Computed values

Al diffusion along the coincidence interface of Cu(111) with N-terminated WC-type TaN(0001), 4:3 coincidence cell, rotation angle 30°, TaN strained by -0.6% and -0.6%
functional: PBEsol
remark: the same calculation in r2SCAN missed its lab check; an idealized interface
E(substitutional Al) − E(most stable Al state there): 0.00 eV
relative stability of the Al_Cu–V_Cu pair (energy above the most stable Al state there): 0.29 eV

Al diffusion along the coincidence interface of Cu(111) with β-Si3N4(0001), 9:1 coincidence cell, rotation angle 0°, Si3N4 strained by -0.3% and -0.3%
functional: RPBE
remark: the same calculation in r2SCAN missed its lab check; an idealized interface
E(substitutional Al) − E(most stable Al state there): 0.00 eV
relative stability of the Al_Cu–V_Cu pair (energy above the most stable Al state there): 0.45 eV
E(Al interstitial or interstitialcy) − E(most stable Al state there): 0.26 eV